clean Ru(0001), F atom (bonded to W; F-W 1.86 Å) of intact adsorbed WF6, coverage 0.99 per nm² by RPBE ΔSCF on r²SCAN+rVV10 geometries (remark: its lab check passed, but had no case like this) → F 1s XPS peak position on a Fermi-referenced binding-energy scale calibrated with one measured line 683.89 eV
pristine Si(001)(2×1), band of the symmetric Si-Cl stretch of Cl bonded to Si (one mode per cell) at the reacting site after the step SiH2Cl2(g) → SiHCl2* + H* (at the two atoms of one dimer (bare Ge and bare Ge)), 2.4 nm² cell by r²SCAN+rVV10 (remark: the product may have lower forms) → harmonic vibrational frequency 521 cm-1, harmonic band position after H → D exchange 505 cm-1
Ge(100)-(2×1), with one F on each dimer atom, etch step (*Ge)2GeF2 + HF(g) → (*Ge)GeF3 + *GeH (HF breaking the Ge-Ge back bond; once the site has reacted with 1 F2), 1.28 nm² cell by rev-vdW-DF2//r²SCAN+rVV10 (remark: not checked against measurements) → reactant adsorption energy (negative if bound) -0.46 eV, product energy relative to the separated reactants 0.12 eV
amorphous multicomponent oxide with In, Ga and Zn cations in a mole ratio of 2:1:2, O atom (bonded to 2 In and 2 Zn at 1.91 to 2.24 Å), defect-free, quenched sample 2 by r²SCAN with semicore states (remark: such values missed their lab check; a learned potential made the glass) → oxygen-17 quadrupolar coupling C_Q -2.72 MHz